GGA-PBEsol gives the (11-20) surface plane of In3Ga2As5 (space group #8) (film thickness 8.4 Å) an IP of 5.0 eV.
r²SCAN predicts that a (100) slab of HfTiO4 (around 8 Å in thickness) has an IP of 7.1 eV.
r²SCAN gives the (100) surface plane of Cd5S3Se2 (space group #119) (film thickness 6.3 Å) an IP of 5.9 eV.
revTPSS predicts that the (110) surface plane of zincblende SiGe (slab thickness 9.9 Å, H-passivated) has an IP of 4.6 eV.